Simulation summary

formula  symmetry  system  functional  result  expt.
TaMo3Si8  P4/mmm, No. 123  -  r2SCAN  volume 13.6 Å³ per atom  -
ordered Hf0.5Ti0.5Pd(213) surface  I4/mmm, No. 139  -  r2SCAN  work function φ 3.75 eV  -
CsRh5IrAl4Te2  Pmmm, No. 47  -  r2SCAN  magnetization M 0.00 μB/atom  -
W5Ge3(100) surface  I4/mcm, No. 140  -  r2SCAN  work function φ 4.19 eV  -
CaMgSnTe3  P3m1  (01-11) surface  r2SCAN+rVV10  surface energy γ 0.45 J/m²  -
Ag15CuBe8Ge8O32  C2  -  HSE06  calculated fundamental gap including spin–orbit effects 1.60 eV; density 6.27 g/cm^3; signed distance to the hull of all other phases (positive above) 43 meV atom⁻¹  -
Ra2CeOsO6  P63/mmc, No. 194  -  r2SCAN  density 9.09 g/cm^3; signed distance to the hull of all other phases (positive above) 16 meV atom⁻¹; crystal binding energy relative to isolated atoms 5.86 eV atom⁻¹  -
Hg2InGa  I-42d  -  r2SCAN+rVV10  density 10.36 g/cm^3; signed distance to the hull of all other phases (positive above) 82 meV atom⁻¹; crystal binding energy relative to isolated atoms 1.72 eV atom⁻¹; density of states at the Fermi level 0.37 per eV per atom  -
Sc2AsS  P63/mmc  -  PBEsol  formation energy per atom -1.70 eV atom⁻¹  -
Ac3Ni4Rh2B6C3  I4/mmm, No. 139  -  r2SCAN  density 8.86 g/cm^3; signed distance to the hull of all other phases (positive above) 42 meV atom⁻¹; crystal binding energy relative to isolated atoms 6.00 eV atom⁻¹; density of states at the Fermi level 0.26 per eV per atom  -
CoNi  P4/nmm, No. 129  -  r2SCAN  shear modulus of elasticity 109 GPa; Young's modulus of elasticity 282 GPa  CoNi (fcc, Fm-3m): shear modulus = 69.6 GPa, Young's modulus = 183.4 GPa (tensile test)
příbramite (copper antimony diselenide)  Pnma, No. 62  -  r2SCAN+D4  density 6.05 g/cm^3; signed distance to the hull of all other phases (positive above) 85 meV atom⁻¹  -
BaZr8Te9  P-6m2, No. 187  -  r2SCAN  density 7.23 g/cm^3; signed distance to the hull of all other phases (positive above) 94 meV atom⁻¹; crystal binding energy relative to isolated atoms 4.84 eV atom⁻¹; density of states at the Fermi level 0.25 per eV per atom  -
CuHf3S6  P31m  -  PBEsol  volume 19.7 Å³ per atom  -
GaOF  P-3, No. 147  -  HSE06  calculated bandgap energy 5.45 eV  -
Si2Se3S  I212121  -  HSE06  calculated bandgap energy 2.29 eV  -